Formula  Symmetry  Theory  Remark  Result
Ba3SnO5  #215  rigid-ion Morse (force field)  doubtful: the cell is unstable against strain in DFT  GH 16.93 GPa; VRH Young's modulus 45.75 GPa; C11 62.16 GPa; C12 45.67 GPa; C44 27.30 GPa; VRH Poisson's ratio 0.351
IrIn2BiO8  #65  SevenNet-l3i5 (machine-learned potential)  -  GH 60.45 GPa; VRH Young's modulus 160.7 GPa; VRH Poisson's ratio 0.329; longitudinal acoustic velocity (polycrystalline average) 5.464 km s⁻¹; transverse wave speed cT in a polycrystalline solid 2.757 km s⁻¹; θD from elastic constants 389.4 K
IrAsO4  C2/c  MACE-MPA-0 (machine-learned potential)  -  GH 49.01 GPa; VRH Young's modulus 127.2 GPa; VRH Poisson's ratio 0.298; longitudinal acoustic velocity (polycrystalline average) 4.792 km s⁻¹; transverse wave speed cT in a polycrystalline solid 2.570 km s⁻¹; θD from elastic constants 369.6 K
TaW5Mo4  #123  PET-OMAD-S (machine-learned potential)  -  GH 103.2 GPa; VRH Young's modulus 274.5 GPa; C11 424.9 GPa; C12 193.8 GPa; C13 192.4 GPa; C33 419.5 GPa
PbGe11Si2  #160  PET-OMat-S (machine-learned potential)  -  GH 34.07 GPa; VRH Young's modulus 84.56 GPa; C11 103.7 GPa; C12 26.61 GPa; C13 30.70 GPa; C33 106.2 GPa
FeCoPt  #194  EAM (force field)  -  GH 56.58 GPa; VRH Young's modulus 156.8 GPa; C11 378.7 GPa; C12 207.8 GPa; C13 134.0 GPa; C33 359.1 GPa
SrSnSe2  #26  PBEsol  -  GH 19.54 GPa; VRH Young's modulus 50.08 GPa; ΔE (vs. Cm phase) 8.31 meV per atom; VRH Poisson's ratio 0.282; longitudinal acoustic velocity (polycrystalline average) 3.495 km s⁻¹; transverse wave speed cT in a polycrystalline solid 1.927 km s⁻¹
InB4NP4  R3m  MACE-MPA-0 (machine-learned potential)  -  GH 31.21 GPa; VRH Young's modulus 81.67 GPa; C11 214.8 GPa; C12 102.5 GPa; C13 15.75 GPa; C33 72.52 GPa
AlSeF  #2  optPBE-vdW  -  GH 12.30 GPa; VRH Young's modulus 31.73 GPa; VRH Poisson's ratio 0.290
SrMg5  P6/mmm  SevenNet-l3i5 (machine-learned potential)  -  GH 13.61 GPa; VRH Young's modulus 35.35 GPa; C11 43.24 GPa; C12 21.42 GPa; C13 20.34 GPa; C33 54.22 GPa
CTe2  #205  rVV10  -  GH 3.32 GPa; VRH Young's modulus 9.01 GPa; C11 14.33 GPa; C12 8.65 GPa; C44 3.68 GPa
LaAuS2  #58  MACE-MPA-0 (machine-learned potential)  -  GH 14.85 GPa; VRH Young's modulus 40.18 GPa; VRH Poisson's ratio 0.353; longitudinal acoustic velocity (polycrystalline average) 3.191 km s⁻¹; transverse wave speed cT in a polycrystalline solid 1.520 km s⁻¹; θD from elastic constants 172.2 K